{"compound": "dissociation of adsorbed AlH(CH3)2 into adsorbed AlH(CH3) and CH3 on the Al/Sc-terminated Al3Sc(111) surface bearing 8.6 Br atoms per nm²", "system": "periodic surface cell of 1.16 square nanometres", "method": "r2SCAN+rVV10//rev-vdW-DF2", "remark": "the same calculation in rev-vdW-DF2 missed its lab check on clean surfaces' barriers; an adsorbed state may be short-lived; no saddle, and the path may rise further", "energy of the highest point on the proposed reaction path with respect to the isolated adsorbed products [eV]": 1.05}
{"compound": "reaction SiH3Cl* → SiH3* + Cl* on Si-terminated CoSi2(111) precovered with 3.4 (EtCp) per nm²", "system": "periodic surface cell of 1.49 square nanometres", "method": "RPBE//rev-vdW-DF2", "remark": "the layer rearranges into a lower form than its reference; the surface itself rearranges; the layer has a lower arrangement that the search missed; no saddle, and the path may rise further", "energy of the highest point on the proposed reaction path with respect to the isolated adsorbed products [eV]": 3.09}
{"compound": "SiH3Cl* → SiH2Cl* + H* on the Si-terminated NbSi2(10-12) surface with 7.8 CH3O/nm² preadsorbed", "system": "periodic surface cell of 1.53 square nanometres", "method": "RPBE//rev-vdW-DF2", "remark": "the surface itself rearranges; the layer rearranges into a higher form than its reference, and a lower one may exist; the barrier may be far too high, as the top wasn't joined to the reactant; no saddle, as the path falls straight to the products", "energy of the highest point on the proposed reaction path with respect to the isolated adsorbed products [eV]": 0.80, "E_a,app along the proposed path (gas-phase reactant as reference) [eV]": 1.94}
{"compound": "O2(ads) → 2 O(ads) on Rh(111) with 6.0 preadsorbed P atoms per nm²", "system": "periodic surface cell of 1.01 square nanometres", "method": "rev-vdW-DF2", "remark": "this method missed its lab check on clean surfaces' barriers; no saddle, as the path falls straight to the products; a reactant or product has no intact minimum", "energy of the highest point on the proposed reaction path with respect to the isolated adsorbed products [eV]": 3.70, "E_a,app along the proposed path (gas-phase reactant as reference) [eV]": -1.17}